First-principles data

[harmonic transition-state theory on RPBE//rev-vdW-DF2] reaction Ru(EtCp)(dmpd)* + H* → Ru(EtCp)* + Hdmpd* on Ru(10-11), Hdmpd: 2,4-dimethyl-1,3-pentadiene, dmpd: 2,4-dimethylpentadienyl (remark: the path may rise further; only an estimate, as no saddle converged): log10 of the forward rate constant in s⁻¹ (200 °C, per site at unit coverages) = 2.9, log10 of the forward rate constant in s⁻¹ (300 °C, per site at unit coverages) = 4.6, log10 of the forward rate constant in s⁻¹ (400 °C, per site at unit coverages) = 5.8, log10 of the backward rate constant in s⁻¹ (300 °C, per site at unit coverages) = -18.5
[r2SCAN molecular dynamics] H-passivated 2×1 Si(100) surface with each dimer atom capped by a single H, recoil ejection of SiH from the surface, kick 25° from the outward normal at a random open azimuth to the group SiH as a whole, which has 3 Si-Si bonds to the surface and whose Si lies 1.39 Å below the highest atom, 1.18 nm² cell at 0 K (remark: this method missed its lab check on differences between elements' cohesive energies): threshold recoil energy = 9.19 eV, ratio of the threshold recoil energy to the frozen-atom removal energy = 1.30
[PBEsol on HSE06 geometries] bilayer of a-Al2O3 on top of a-InGa3Zn2O8, model's 11 Ga atoms bonded to five O in the amorphous InGa3Zn2O8 in a stack (remark: atoms' shifts narrowly missed their lab check; one small model of the interface): mean initial-state Ga 2p binding-energy shift (relative to the mean line inside the amorphous InGa3Zn2O8) = -0.07 eV, lowest initial-state Ga 2p binding-energy shift (relative to the mean line inside the amorphous InGa3Zn2O8) = -0.26 eV, highest initial-state Ga 2p binding-energy shift (relative to the mean line inside the amorphous InGa3Zn2O8) = 0.31 eV
[rev-vdW-DF2] the reaction Ir(CH2CHCH2)(CO)* → Ir(CH2CHCH2)* + CO* on Al/Ir-terminated IrAl(110) (remark: this method puts whole depositions too far uphill): reaction energy (each species adsorbed separately) = 0.01 eV
[r2SCAN+rVV10] shorted MIM capacitor with a monoclinic (P21/c) ZrO2(001) dielectric and Ru(0001) electrodes, 8 cation planes thick, clamped to the polar phase's lattice, twofold axis a along the polar phase's long axis, hcp Ru strained to fit the film, abrupt single-domain model (remark: not checked against measurements; the electrode is strained by up to 5.5%): out-of-plane zero-field polarization of the structure in the film's middle (counted from cubic fluorite) = 0.0 μC/cm², electric displacement field in the film's middle = 0.0 μC/cm², out-of-plane strain in the film's middle (relative to the bulk at the same in-plane lattice) = 0.6 %
[transition-state theory on optB88-vdW//r2SCAN+rVV10] a-Si2N2O with NH2, OH and NH surface densities of 1.7, 3.4 and 3.4 nm⁻², (tert-butyl)phosphine adsorbed, supercell area of 1.18 nm² (remark: not checked against measurements; one patch of a glass that a learned potential made; the slab has a lower form): Arrhenius activation energy of molecular desorption (250 °C) = 0.53 eV, log10 of the rate constant of molecular desorption in s⁻¹ (150 °C) = 9.8, log10 of the rate constant of molecular desorption in s⁻¹ (250 °C) = 11.0, log10 of the rate constant of molecular desorption in s⁻¹ (350 °C) = 11.8, log10 of the rate constant of molecular desorption in s⁻¹ (450 °C) = 12.4
[binary-encounter-Bethe (BEB) theory on Hartree-Fock orbitals with an ωB97M-V threshold] gaseous Pd(allyl), name: (allyl)palladium (remark: not checked against measurements; Hartree-Fock's electronic state may differ from DFT's): electron-impact ionization rate coefficient (Maxwellian electrons, kT = 2 eV) = 9.5e-16 m³/s, electron-impact ionization rate coefficient (Maxwellian electrons, kT = 3 eV) = 5.1e-15 m³/s, electron-impact ionization rate coefficient (Maxwellian electrons, kT = 5 eV) = 2.5e-14 m³/s, electron-impact ionization rate coefficient (Maxwellian electrons, kT = 10 eV) = 1.1e-13 m³/s
[LAK + Boltzmann transport with a constant mean free path] MnP-type zirconium monotelluride, relaxed using the r2SCAN functional, b the shortest axis and a the longest (remark: the same calculation in r2SCAN missed its lab check): apparent carrier density from the size of the mean Hall coefficient at 295 K = 0.538 ×10²² cm⁻³, Hall mobility at 295 K per nm of mean free path = 2.71 cm²/(V s)
[RPBE-D3//r2SCAN+rVV10] amorphous SiO2 bearing 4.1 OH per nm², with adsorbed NbCl5, undissociated, 0.69 molecules/nm² (remark: the same calculation in r2SCAN+rVV10 missed its lab check; one small patch, and a learned potential made the glass; the surface is metastable, as it has a lower form): adsorption energy (negative if bound) = -0.86 eV
[r2SCAN] ZrSi2 (zirconium disilicide) [Cmcm, no. 63], off-center Cl on the Zr site (remark: not checked against measurements): formation energy relative to that of Cl's most stable site (extreme Zr-rich limit, where a native defect costs no energy) = 4.74 eV, formation energy relative to that of Cl's most stable site (extreme Si-rich limit, where a native defect costs no energy) = 0.04 eV, formation energy relative to that of Cl's most stable site (chemical potentials midway between their two extremes) = 2.39 eV
[transition-state theory with Eckart tunneling on PW6B95-D3(BJ)//ωB97X-D3(BJ)] the gas-phase reaction SiCl3(CH2CH2CH3) + Si(OH)(NH2)3 → Si(NH2)3(OSiCl2(CH2CH2CH3)) + HCl, second reactant: a molecular model of a silanol on nitride; surface modeled: silicon nitride (remark: not checked against measurements; part of the path wasn't followed, so the barrier may be higher): log10 of the rate constant in cm³ molecule⁻¹ s⁻¹ (100 °C, high-pressure limit) = -21.7, log10 of the rate constant in cm³ molecule⁻¹ s⁻¹ (200 °C, high-pressure limit) = -20.5, log10 of the rate constant in cm³ molecule⁻¹ s⁻¹ (300 °C, high-pressure limit) = -19.8, log10 of the rate constant in cm³ molecule⁻¹ s⁻¹ (400 °C, high-pressure limit) = -19.3
[B2GP-PLYP-D3(BJ)//ωB97X-D3(BJ)] gas-phase ion-pair formation e⁻ + Rh(hfac)(CO)2 → Rh(hfac)(CO)⁻ + CO⁺ + e⁻, hfac: hexafluoroacetylacetonato (remark: not checked against measurements): thermochemical threshold energy at 0 K = 13.86 eV
[r2SCAN ΔSCF on r2SCAN+rVV10 geometries] bare diamond(100), with symmetric dimers (2×1), surface C atom (bonded to 4 C; 1.5 Å below the surface's top heavy atom; one of 8 alike): core-level C 1s binding energy (from the vacuum level, calibrated to one measured line) = 291.21 eV
[harmonic transition-state theory on rev-vdW-DF2] the reaction Al(CH3)3* → Al(CH3)2* + CH3* on Mo(110) precovered with 5.3 Br per nm², 1.12 nm² cell (remark: this method missed its lab check on clean surfaces' barriers; the layer rearranges into a higher form than its reference, and a lower one may exist; an adsorbed state may be short-lived; may be too fast, as any rise to the separated fragments isn't counted): log10 of the forward rate constant in s⁻¹ (200 °C) = 10.9, log10 of the forward rate constant in s⁻¹ (300 °C) = 11.2, log10 of the forward rate constant in s⁻¹ (400 °C) = 11.4
[r2SCAN+rVV10] BPSG with an atomic ratio B:P:Si = 3:2:14 (modeled as Si28B6P4O75), reaction Si-O + H2O → Si-OH + H-O of one molecule with one Si-O bond, single 1.62 Å bond picked for low TS energy, attacked Si 4-fold coordinated by O, leaving O 2-fold coordinated by Si, bond angle at that O 133° (remark: not checked against measurements; the glass is a bond-switching model): energy of the molecule beside the bond before it reacts (relative to the free gas and the empty glass) = -0.98 eV
[r2SCAN-D4//ωB97X-D3(BJ)] gas-phase dissociation AlMe(NEtMe) → AlMe + NEtMe (remark: not checked against measurements): bond dissociation energy at 0 K = 2.46 eV